Computed values

## InN, (10-10) film, about 12 Å thick
DFT-PBE results
ionisation energy: 5.1 eV